compound & space group & case & theory & result & measured \\
\hline
Ti3VS6 (11-20) surface & R-3 & - & r²SCAN & electron work function 5.1 eV & - \\
MgBe2Te3 & Cc & - & HSE & computed minimum direct band gap 3.09 eV; density ρ 4.58 g/cm^3; signed distance to the hull of all other phases (positive above) 47 meV/atom & - \\
ferroelectric lithium niobate & R3c & - & r²SCAN & density ρ 4.64 g/cm^3; signed distance to the hull of all other phases (positive above) -27 meV/atom; E_coh per atom 6.09 eV per atom & density 4.628 g/cm³ (ilmenite, single crystal) \\
CsTe4Se2 & P1 & - & r2SCAN+rVV10 & density ρ 5.07 g/cm^3; signed distance to the hull of all other phases (positive above) 56 meV/atom; E_coh per atom 2.65 eV per atom & - \\
ordered Hf0.75Ti0.25N & R-3m & - & r²SCAN & atomic volume 11 Å3/atom & - \\
indium diiodide & Pnna & - & HSEsol & optical permittivity ε_opt 4.80; frequency of the lowest-lying optic mode at the zone centre 17 cm-1; highest zone-centre vibrational frequency including the LO shift 203 cm-1 & - \\
calcite LuBO3 & R-3c & - & r2SCANh & magnetic moment per atom 0.0 Bohr magnetons per atom & - \\
LaPd2Ga3 & P6/mmm & - & r²SCAN & magnetic moment per atom 0.0 Bohr magnetons per atom & - \\
Ti3B4 & Immm & - & r²SCAN & modulus of elasticity in shear 227 GPa; Young's modulus (Y) 513 GPa & - \\
Hf6CN2 (11-21) surface & P-31m & - & r²SCAN & electron work function 4.1 eV & - \\
potassium hexafluorotantalate & P42/mcm & - & r²SCAN & modulus of elasticity in shear 4 GPa; Young's modulus (Y) 11 GPa & - \\
wolframite-type magnesium tungstate & - & - & AMSET without the carriers' screening of phonons (r2SCAN's bands fitted to HSE06's, with spin-orbit coupling) & POP share of the total electron scattering rate at 900 K (pure crystal) 99 %; n-type power factor anisotropy at 900 K (AMSET, best-axis peak over worst-axis value at the same doping) 7.0; (S²σ)_max along the best-performing axis (n-type, T = 900 K, AMSET) 3.0 μW/(cm K²); AMSET n-type conductivity at 900 K for n = 10¹⁹ cm⁻³ 0.00 S/cm; AMSET carrier mobility at an n-type doping level of 10¹⁹ cm⁻³ and T = 900 K 0.0 cm²/Vs & - \\
Li3Ir (311) surface & Fm-3m & - & r²SCAN & electron work function 2.6 eV & - \\
IrSb2 & P21/c & temperature: 300 & Boltzmann equation in the hybrid HSE06 & average lattice thermal conductivity at 300 K from the Boltzmann transport equation (HSE06) 21.92 W/(m·K); smallest principal value of the HSE06 BTE lattice thermal conductivity tensor at 300 K 19.17 W/(m·K); lattice thermal conductivity anisotropy ratio κ_max/κ_min at 300 K (BTE, HSE06) 1.24; mean relative phonon linewidth at 300 K (BTE, HSE06) 0.21 %; relative coherence contribution to the lattice thermal conductivity at 300 K (BTE, HSE06) 0.33 % & - \\
Ca2In3Sn3 & R-3m & - & r²SCAN & magnetic moment per atom 0.0 Bohr magnetons per atom & - \\
Cu2ZnSnSe2S2 & Fmm2 & - & r²SCAN & atomic volume 21 Å3/atom & - \\
Na5Sn2 & R-3m & - & Eliashberg theory (on r2SCAN's linear response, with PBEsol's spin-orbit correction) & Sommerfeld coefficient γ (r2SCAN, SOC-corrected where applicable) 5.27 mJ/(mol K²); superconducting transition temperature from anisotropic Eliashberg theory in r2SCAN, including any correction for spin-orbit coupling 0.0 K; electron-phonon mass enhancement parameter λ at the r2SCAN level, after any spin-orbit coupling correction 0.24; superconducting critical temperature T_c (isotropic Migdal–Eliashberg, r2SCAN, with any spin–orbit coupling correction) 0.0 K; twice the first moment of the Eliashberg function α²F(ω) 28.6 meV²; ω_log (r2SCAN, with any SOC correction) 7.8 meV & - \\
B19 TiPd & Pmma & - & r²SCAN & enthalpy of formation -0.5 eV per atom & - \\
Ba3Nb2S7 (110) surface & I4/mmm & - & r²SCAN & surface energy 0.5 J/m² & - \\
Li2NiMn(PO4)2 & P21/m & - & r2SCAN+U & enthalpy of formation -2.4 eV per atom & - \\
c-sodium tetraselenophosphate & - & - & r2SCAN+rVV10 & bulk elastic modulus 25 GPa & - \\
SrLa2O4 & Fd-3m & - & HSE & highest principal lattice thermal conductivity at 300 K from the Peierls–Boltzmann equation with the HSE06 hybrid functional 7.83 W/(m·K) & - \\
Nb3Se2 & I4/mmm & - & r²SCAN & London magnetic penetration depth of the defect-free crystal (r2SCAN plus any SOC correction) 57 nm; coherence length ξ of the defect-free superconductor from r2SCAN, with any correction for spin-orbit interaction 1807 nm; λ × mean-squared phonon energy from r2SCAN (SOC correction included, if any) 156 meV²; ω_log (r2SCAN, with any SOC correction) 17.3 meV & - \\
Ba4LaO5 & I4 & - & r²SCAN & density ρ 6.29 g/cm^3; signed distance to the hull of all other phases (positive above) 30 meV/atom; E_coh per atom 5.45 eV per atom; total DOS at the Fermi energy 0.21 per eV per atom & - \\